Calculated properties

SiO2(101) (α-cristobalite, 4.9 Si–CH3 nm⁻²), C atom (in C4F6; bonded to 2 C and F) of reacted hexafluorobutadiene (turned into C5H3F6 (with CH3 from the slab, on Si)), adsorbed at a surface density of 0.61 × 10¹⁴ per cm²; HSE06 ΔSCF on r2SCAN+rVV10 geometries (remark: not checked against measurements; other products may be lower); core-level C 1s binding-energy shift (relative to C bonded to 2 C and F in gaseous C4F6) -1.60 eV
SiI2N(C(CH3)(NCH(CH3)2))(CH(CH3)2)(ads) on NiSi(111) with Ni/Si surface termination; optB88-vdW//rev-vdW-DF2 (remark: the same calculation in rev-vdW-DF2 missed its lab check); ΔE_f (references: CH4(g), NH3(g), SiH4(g), HI(g), H2(g)) 2.19 eV